Computed values

With GGA-PBEsol, we obtain for NiCu35Ge4 (Pmm2) a net moment of 0.00 μB/atom.
With r2SCANh, we obtain for Sr3Ge2Sb4 (Cc) a net moment of 0.00 μB/atom.
Calculations on Rb$_{4}$ScHf$_{2}$SnSbO$_{12}$ (#156) with GGA-PBEsol yield a density of 6.64 g/cm³ and an energy above competing phases of 22 meV/atom.
Calculations on Rh3RuO6 (R3) with r²SCAN yield a bulk modulus of 251 GPa.